When the (110) surface of cubic BAs [F-43m] (8.4 Å film) is calculated with DFT (LDA), the EA is 5.07 eV.
When monoclinic HfO2(001) [P21/c, No. 14] (10.5-Å-thick slab) is calculated with HSE06@PBE, the EA is 2.35 eV. In experiments on HfO2 (phase not stated), the electron affinity is 2.5 eV.
We ran DFT-r2SCAN on O3Ti2(0001) [R-3c, No. 167] (6.9-Å-thick slab) and found that its EA is 3.34 eV.
We ran DFT (LDA) on CCaN2(11-20) [R-3m, No. 166] (9.3-Å-thick slab) and found that its EA is 1.90 eV.